DFT results

tetragonal LaRh$_2$B$_2$C in I4/mmm, tetragonal / DFT-PBEsol / density of electronic states g(E) within roughly 0.2 eV on either side of the Fermi level 0.369 states/eV per atom / ħω_p (directional average) 4.442 eV / ħω_p,ab 4.769 eV / ħω_p,c 3.704 eV / ρ$_{0λ}$ averaged over transport directions 13.52 10⁻¹⁶ Ω m² / ρ$_{0λ}$ within the basal plane 11.90 10⁻¹⁶ Ω m²
MoPt in Pmma, +0.75% biaxial strain in the (010) plane / DFT-PBEsol / density of electronic states g(E) within roughly 0.2 eV on either side of the Fermi level 0.708 states/eV per atom / average band velocity magnitude at E$_F$ 3.876 10⁵ m/s / ħω_p (directional average) 5.141 eV / ρ$_{0λ}$ averaged over transport directions 9.196 10⁻¹⁶ Ω m² / E$_{strain}$ 3.326 meV/atom / avg. in-plane stress (+ = tension) 4.723 GPa
Hf3CN2 in P-3m1 / PBEsol+SOC / density of electronic states g(E) within roughly 0.2 eV on either side of the Fermi level 0.262 states/eV per atom
WC-type TaN, uniaxial [0001] strain of +3% / r2SCAN+SOC / density of electronic states g(E) within roughly 0.2 eV on either side of the Fermi level 0.018 states/eV per atom / E$_{strain}$ 23.36 meV/atom / uniaxial stress (+ tensile, − compressive) 22.81 GPa
tetragonal TaAl$_3$ in I4/mmm, tetragonal, fixed HfAl$_3$ cell / vdW-DF-C09 / density of electronic states g(E) within roughly 0.2 eV on either side of the Fermi level 0.188 states/eV per atom / average band velocity magnitude at E$_F$ 3.473 10⁵ m/s
L10 PdZn / DFT-PBE / density of electronic states g(E) within roughly 0.2 eV on either side of the Fermi level 0.224 states/eV per atom / average band velocity magnitude at E$_F$ 10.54 10⁵ m/s / ħω_p (directional average) 7.072 eV / ħω_p,ab 6.070 eV / ħω_p,c 8.737 eV / ρ$_{0λ}$ averaged over transport directions 11.29 10⁻¹⁶ Ω m²
rhombohedral InBNSb in R3m, rhombohedral / DFT-r2SCAN / density of electronic states g(E) within roughly 0.2 eV on either side of the Fermi level 0.120 states/eV per atom
trigonal NbTa$_2$C$_3$ in P-3m1, trigonal, fixed HfTa$_2$C$_3$ cell / DFT-PBEsol / density of electronic states g(E) within roughly 0.2 eV on either side of the Fermi level 0.332 states/eV per atom / ħω_p (directional average) 7.363 eV / ħω_p,ab 7.393 eV / ħω_p,c 7.301 eV / ρ$_{0λ}$ averaged over transport directions 7.565 10⁻¹⁶ Ω m² / c-axis resistivity–mean free path product 7.787 10⁻¹⁶ Ω m²